Q: What does r2SCAN on HSE06 geometries give for F on O's site next to N on O's site in HfO2 in Pca21 (charge +1, spin 1/2, on the O site with 3 Hf at a mean 2.10 Å and the O site with 3 Hf at a mean 2.10 Å, about C1 symmetry) (remark: the electron may be partly the host's own)?
A: The sum of F atomic spin populations is 0.00 electrons, the sum of Hf atomic spin populations is -0.02 electrons, the sum of N atomic spin populations is 0.83 electrons and the sum of O atomic spin populations is 0.19 electrons.